When NbV₃S₄Se₄ (P3m1) (keeping the NbMo₃S₄Se₄ lattice) is calculated with DFT-LDA, the DOS near E_F (about ±0.4 eV) is 0.671 states/eV per atom, the spin polarization near E_F is -5.19 % and the maximum local spin moment is 0.575 Bohr magnetons.
When Mo₃VSe₈ (Pmm2) (sheared by +4.5% between the [001] and [010] axes) is calculated with PBE+D3(BJ), the DOS near E_F (about ±0.4 eV) is 0.283 states/eV per atom, the energy relative to the unstrained structure is 2.413 meV atom⁻¹ and the stress in shear is 0.788 GPa.
We ran GGA-PBE on hexagonal iron germanide (nonmagnetic calculation) (remark: doubtful) and found that its DOS near E_F (about ±0.4 eV) is 1.564 states/eV per atom.
We ran GGA-PBEsol on Ca₂Mn₂N (P4/mmm) and found that its DOS near E_F (about ±0.4 eV) is 0.840 states/eV per atom.
We ran GFN1-xTB (tight binding) on ordered Ta₀.₂₅Nb₀.₇₅Se₂ (P2/m) (+1.5% strain along [100], no Poisson relaxation) and found that its DOS near E_F (about ±0.4 eV) is 1.260 states/eV per atom, its energy relative to the unstrained structure is 2.080 meV atom⁻¹ and its stress along the uniaxial loading direction (positive for tension) is 2.070 GPa.
We ran DFT-LDA on NbW₃Si₈ (Cmmm) (uniaxial [010] strain of -1%) and found that its DOS near E_F (about ±0.4 eV) is 0.231 states/eV per atom.
When ordered Si₂.₅Ge₀.₅P₄ (Pm) is calculated with GGA-PBE, the DOS near E_F (about ±0.4 eV) is 0.134 states/eV per atom.
When WGeSi (Ibam) is calculated with r²SCAN, the DOS near E_F (about ±0.4 eV) is 0.154 states/eV per atom.
When RuCoIrPtSi₈ (Pmm2) is calculated with GGA-PBE, the DOS near E_F (about ±0.4 eV) is 0.351 states/eV per atom.
When Ta₃Ru₈Al (R3m) is calculated with revPBE, the DOS near E_F (about ±0.4 eV) is 1.084 states/eV per atom.
When Sr₃Bi₄ (Fdd2) is calculated with GGA-PBE, the DOS near E_F (about ±0.4 eV) is 0.335 states/eV per atom.
We ran MS2 on ordered SnSe₁.₂₅Te₀.₇₅ (Pm) and found that its DOS near E_F (about ±0.4 eV) is 0.299 states/eV per atom.
We ran r²SCAN on Zr₄Co₇Ge₆ (Im-3m) and found that its DOS near E_F (about ±0.4 eV) is 0.436 states/eV per atom.
We ran GGA-PBE on ordered Sn₁.₅Ge₀.₅C (P3m1) (at p = 4 GPa) and found that its DOS near E_F (about ±0.4 eV) is 0.193 states/eV per atom.
We ran DFT-LDA on CoNi₃Si₈ (R-3m) (uniaxial [100] strain of -2%) and found that its DOS near E_F (about ±0.4 eV) is 0.209 states/eV per atom, its energy relative to the unstrained structure is 2.860 meV atom⁻¹ and its stress along the uniaxial loading direction (positive for tension) is -3.839 GPa.
When Ti₄Nb₂C₃N₃ (Pm) (biaxial ε_∥ = +1.6%, (001) plane) is calculated with GGA-PBE, the DOS near E_F (about ±0.4 eV) is 0.343 states/eV per atom.
When InB5P2Sb4 (P3m1) is calculated with WC, the DOS near E_F (about ±0.4 eV) is 0.078 states/eV per atom.
We ran rev-vdW-DF2 on Al₂B₄N₃Sb₃ (Amm2) (remark: doubtful: it relaxed to a cell whose proportions differ from the given one's by over 8%) and found that its DOS near E_F (about ±0.4 eV) is 0.240 states/eV per atom.
When Mo₃ReSe₈ (Pmm2) is calculated with GFN1-xTB (tight binding) (remark: doubtful: it relaxed to a cell whose proportions differ from the given one's by over 8%), the DOS near E_F (about ±0.4 eV) is 0.274 states/eV per atom, the Hill-averaged shear modulus G_H is 17.06 GPa, the Young's modulus (Voigt–Reuss–Hill average) is 45.03 GPa and the isotropic Poisson ratio (VRH) is 0.320.
When NbVO₄ (Cmmm) is calculated with GGA-PBE (remark: not the ground state; doubtful), the DOS near E_F (about ±0.4 eV) is 0.668 states/eV per atom.
When Nb₂WCN₂ (Amm2) is calculated with r²SCAN, the DOS near E_F (about ±0.4 eV) is 0.106 states/eV per atom.
When Fe3CoPd3Ni5 (Pmm2) is calculated with r²SCAN, the DOS near E_F (about ±0.4 eV) is 0.587 states/eV per atom, the spin polarization near E_F is -53.90 % and the maximum local spin moment is 3.327 Bohr magnetons.
We ran r²SCAN+SOC on Ta₂WC₃ (C2/m) (biaxial ε_∥ = +1%, (001) plane) and found that its DOS near E_F (about ±0.4 eV) is 0.351 states/eV per atom.
We ran PBE+SOC on WSiC₂ (Pm) and found that its DOS near E_F (about ±0.4 eV) is 0.340 states/eV per atom.
We ran GGA-PBEsol on PbSi₃Ge₄ (P3m1) (biaxial ε_∥ = -1.5%, (0001) plane) and found that its DOS near E_F (about ±0.4 eV) is 0.179 states/eV per atom, its energy relative to the unstrained structure is 4.728 meV atom⁻¹ and its average in-plane stress (σ_xx + σ_yy)/2 (tensile > 0) is -2.130 GPa.
We ran GGA-PBEsol on CuRh2N2Cl2 (R3m) (+1.5% biaxial strain in the (11-20) plane) and found that its DOS near E_F (about ±0.4 eV) is 0.449 states/eV per atom, its energy relative to the unstrained structure is 3.746 meV atom⁻¹ and its average in-plane stress (σ_xx + σ_yy)/2 (tensile > 0) is 2.951 GPa.
When AlB₂As₃ (P-3m1) (at p = 4.5 GPa) is calculated with DFT-LDA, the DOS near E_F (about ±0.4 eV) is 0.338 states/eV per atom.
When WSi3O8 (Pmm2) is calculated with GGA-PBEsol, the DOS near E_F (about ±0.4 eV) is 0.224 states/eV per atom.
When ordered Hf₀.₅Zr₀.₅N (C2/m) (keeping the HfTiN₂ lattice) is calculated with GGA-PBE, the DOS near E_F (about ±0.4 eV) is 0.276 states/eV per atom.
We ran GGA-PBEsol on Mn₃ZnC (Pm-3m) (↑↓↑↓ spin stacking of (111) planes) (remark: doubtful) and found that its DOS near E_F (about ±0.4 eV) is 0.942 states/eV per atom.
We ran GGA-PBE on Ru₃PtNi₃Ge₄ (P3m1) (biaxial ε_∥ = -1.5%, (0001) plane) and found that its DOS near E_F (about ±0.4 eV) is 0.707 states/eV per atom.
We ran SCAN on MnFeNi2 (Pmm2) (-3.6% uniaxial strain along [100]) (remark: doubtful: the result may owe much to the strain of another method's geometry) and found that its DOS near E_F (about ±0.4 eV) is 0.837 states/eV per atom, its spin polarization near E_F is -14.95 % and its maximum local spin moment is 2.918 Bohr magnetons.